r2SCAN+U shifted to the HSE06 gap run on CaMnFeF₆ (P4₂nm) finished: long-wavelength refractive index = 1.49, ε_∞ = 2.22, index of refraction at 589 nm = 1.50, Δn (long-wavelength limit) = 0.017, Δn at 589 nm = 0.017, Abbe value = 67
r2SCAN shifted to the HSE06 gap run on Fr₂NaCrH₆ (P3̄m1) finished: long-wavelength refractive index = 1.69, ε_∞ = 2.86, index of refraction at 589 nm = 1.72, Δn (long-wavelength limit) = 0.011, Δn at 589 nm = 0.012, Abbe value = 29
r2SCAN+rVV10 shifted to the HSE06 gap run on LiAgBa₂Br₆ (P2₁/c) finished: long-wavelength refractive index = 1.90, ε_∞ = 3.60, index of refraction at 589 nm = 1.94, Δn (long-wavelength limit) = 0.023, Δn at 589 nm = 0.025, Abbe value = 32
r2SCAN+rVV10 shifted to the HSE06 gap run on InS (R3̄m) finished: long-wavelength refractive index = 2.55, ε_∞ = 6.52, index of refraction at 589 nm = 2.76, Δn (long-wavelength limit) = 0.152, Δn at 589 nm = 0.240, energy at which direct absorption first reaches 1 per micrometre = 1.68 eV
r2SCAN+rVV10 shifted to the HSE06 gap run on C₁₄H₁₂N₂O₈ (P1̄) finished: long-wavelength refractive index = 1.77, ε_∞ = 3.14, index of refraction at 589 nm = 1.82, Δn (long-wavelength limit) = 0.491, Δn at 589 nm = 0.541, Abbe value = 22
r2SCAN+rVV10 shifted to the HSE06 gap run on Zn(HF)₂(AsF₆)₂ (P1̄) finished: long-wavelength refractive index = 1.42, ε_∞ = 2.03, index of refraction at 589 nm = 1.43, Δn (long-wavelength limit) = 0.027, Δn at 589 nm = 0.027, Abbe value = 97
r2SCAN+rVV10 shifted to the HSE06 gap run on C12H11Cl2MnN5O (Cc) finished: long-wavelength refractive index = 1.82, ε_∞ = 3.29, index of refraction at 589 nm = 1.88, Δn (long-wavelength limit) = 0.397, Δn at 589 nm = 0.477, energy at which direct absorption first reaches 1 per micrometre = 3.06 eV
r2SCAN+rVV10 shifted to the HSE06 gap run on PaO₂I (Cmcm) finished: long-wavelength refractive index = 2.22, ε_∞ = 4.93, index of refraction at 589 nm = 2.36, Δn (long-wavelength limit) = 0.215, Δn at 589 nm = 0.331, Abbe value = 9.2
r2SCAN shifted to the HSE06 gap with spin–orbit coupling run on orthorhombic Bi₂Se₃ finished: long-wavelength refractive index = 4.17, ε_∞ = 17.4, index of refraction at 589 nm = 4.88, Δn (long-wavelength limit) = 0.622, Δn at 589 nm = 0.318, energy at which direct absorption first reaches 1 per micrometre = 1.05 eV; vs lab value: Bi2Se3 (R-3m): electronic permittivity = 29 (in the basal plane)
r2SCAN shifted to the HSE06 gap with spin–orbit coupling run on CsSrIrH₆ (P312) finished: long-wavelength refractive index = 1.78, ε_∞ = 3.16, index of refraction at 589 nm = 1.82, Δn (long-wavelength limit) = 0.021, Δn at 589 nm = 0.019, Abbe value = 24
r2SCAN shifted to the HSE06 gap run on RaU₂O₇ (I4₁/amd) finished: long-wavelength refractive index = 2.04, ε_∞ = 4.15, index of refraction at 589 nm = 2.09, Δn (long-wavelength limit) = 0.256, Δn at 589 nm = 0.274, Abbe value = 28
r2SCAN shifted to the HSE06 gap run on K3Mg2CdF9 (P-3m1) finished: long-wavelength refractive index = 1.43, ε_∞ = 2.05, index of refraction at 589 nm = 1.44, Δn (long-wavelength limit) = 0.002, Δn at 589 nm = 0.002, Abbe value = 110
r2SCAN shifted to the HSE06 gap run on InAlMoO6 (P42nm) finished: long-wavelength refractive index = 2.33, ε_∞ = 5.42, index of refraction at 589 nm = 2.47, Δn (long-wavelength limit) = 0.006, Δn at 589 nm = 0.027, energy at which direct absorption first reaches 1 per micrometre = 3.18 eV
r2SCAN+rVV10 shifted to the HSE06 gap run on LiBaSbCl₆ (P312) finished: long-wavelength refractive index = 1.90, ε_∞ = 3.63, index of refraction at 589 nm = 1.97, Δn (long-wavelength limit) = 0.014, Δn at 589 nm = 0.016, Abbe value = 18
r2SCAN+rVV10 shifted to the HSE06 gap run on Cu(NO₃)₂·6H₂O (P1̄) finished: long-wavelength refractive index = 1.53, ε_∞ = 2.35, index of refraction at 589 nm = 1.55, Δn (long-wavelength limit) = 0.173, Δn at 589 nm = 0.180, Abbe value = 68
r2SCAN+U shifted to the HSE06 gap run on Na₂FeCl₄ (Pbam) finished: long-wavelength refractive index = 1.71, ε_∞ = 2.94, index of refraction at 589 nm = 1.74, Δn (long-wavelength limit) = 0.017, Δn at 589 nm = 0.020, Abbe value = 37